Calculated properties

Q: What does ωB97X-D3(BJ) (ωB97X-V for some structures) give for the gas-phase reaction MoOF4 + SiF(OSiH3)3 → Mo(OSi(OSiH3)3)F5 (second reactant: a molecular model of a fluoride; surface modeled: silica)?
A: The activation entropy ΔS‡ at 298 K and 1 bar for the singlet pathway from isolated reactants is -194.9 J/(mol K) and the ΔZPVE from the separated reactants to the singlet TS is 2.4 kJ mol⁻¹.

Task: estimate the ωB97X-D3(BJ) result for the gas-phase reaction Hf(CH3)2Cp2 + cyclo[OSiH2OSiH2OSiH2] → Hf(OSiH2OSiH2OSiH2CH3)(CH3)Cp2 (second reactant: a molecular model of a siloxane ring of three Si; surface modeled: silica).
Answer: activation entropy ΔS‡ at 298 K and 1 bar for the singlet pathway from isolated reactants -228.4 J/(mol K) and ΔZPVE from the separated reactants to the singlet TS 16.8 kJ mol⁻¹